DFT results

We ran r²SCAN on MgAlGaSnAs4 [I-4] (at 4 GPa) and found that its lowest zone-centre optic mode frequency (negative when imaginary) is 68.81 cm-1.
When stannite BeCu2SnS4 is calculated with PBEsol, the lowest zone-centre optic mode frequency (negative when imaginary) is 80.09 cm-1.
When hexagonal CaNi [P63/mmc, #194] is calculated with HSE03 (remark: doubtful), the lowest zone-centre optic mode frequency (negative when imaginary) is 21.81 cm-1.
We ran r²SCAN on MgCdZnSe3 [P1] and found that its lowest zone-centre optic mode frequency (negative when imaginary) is 43.75 cm-1, its mean clamped-ion dielectric constant is 5.571 and its directionally averaged long-wavelength refractive index is 2.360.